First-principles data

We ran revPBE on BaCuF$_4$ (Cmc2$_1$) and found that its average DOS within approximately ±0.4 eV of the Fermi level is 0.345 states/eV per atom. When PtPb$_2$ (P31m) is calculated with PBEsol, the average DOS within approximately ±0.4 eV of the Fermi level is 0.524 states/eV per atom. When Sn$_2$Si$_4$C$_5$Ge (Cm) is calculated with PBEsol, the average DOS within approximately ±0.4 eV of the Fermi level is 0.126 states/eV per atom, the G$_{VRH}$ is 92.83 GPa, the polycrystalline Young's modulus (Hill) is 231.7 GPa, the Voigt-Reuss-Hill Poisson ratio ν$_{VRH}$ is 0.248, the hardness (Vickers, empirical estimate) is 14.02 GPa and the longitudinal wave velocity of the polycrystalline aggregate is 7.500 km s⁻¹. We ran PW91 on Hf$_3$Pt$_2$Si$_3$ (Cmcm) and found that its average DOS within approximately ±0.4 eV of the Fermi level is 0.405 states/eV per atom. When TiNb (I4$_1$/amd) is calculated with TPSS, the average DOS within approximately ±0.4 eV of the Fermi level is 1.586 states/eV per atom. We ran PBE on Ir$_5$Sn$_7$ (I4mm) (biaxial ε$_∥$ = -4.5%, (001) plane) and found that its average DOS within approximately ±0.4 eV of the Fermi level is 0.321 states/eV per atom, its strain energy is 82.09 meV/atom and its mean in-plane stress σ$_∥$ (positive = tensile) is -15.49 GPa. We ran PBE on Hf$_2$CN (Cm) and found that its average DOS within approximately ±0.4 eV of the Fermi level is 0.221 states/eV per atom and its energy relative to the ordered C2/m structure is -7.998 meV/atom. When WTiO4 (Pmn21) (at 6 GPa) is calculated with PBEsol, the average DOS within approximately ±0.4 eV of the Fermi level is 0.416 states/eV per atom.